Au on Zr's site in monoclinic ZrO2 in P21/c (charge -1) was studied in r²SCAN, where its Zr Bader charge (one atom, 3.2 Å from the defect center) equals 2.65 e, its avg. Bader charge (3 Zr sites, 3.6 Å from defect center) equals 2.65 e, its Zr Bader charge (one atom, 3.7 Å from the defect center) equals 2.66 e and its Zr Bader charge (one atom, 4.0 Å from the defect center) equals 2.64 e.